| crystal | space group | case | functional | remark | enthalpy relative to the R-3m structure [meV/atom] |
|---|---|---|---|---|---|
| GaSb | Pa3̄, No. 205 | external pressure of 2 GPa | PET-OMAD-S (machine-learned potential) | - | -146.2 |
| GaAlN2 | P3m1 | at 12 GPa | GGA-PBEsol | - | -140.9 |
| ordered Mg₀.₇₅Zn₀.₂₅S | Pm3̄m, No. 221 | external pressure of 6 GPa | PET-OMat-S (machine-learned potential) | - | -5.34 |
| L12 TaCo3 | Pm-3m | at 5 GPa | RPBE | doubtful: it includes the strain energy of another functional's geometry | 16.03 |